Computed values

| crystal | space group | functional | ΔHf [eV atom⁻¹] |
|---|---|---|---|
| CaMg6ZnO8 | #123 | DFT (r2SCAN) | -2.8 |
| Cs2SnPoSe2 | C2/m | r2SCAN+rVV10 | -1.0 |
| AgCu2Se2 | #15 | DFT (r2SCAN) | -0.1 |
| V2Fe2Au | #127 | DFT (r2SCAN) | 0.1 |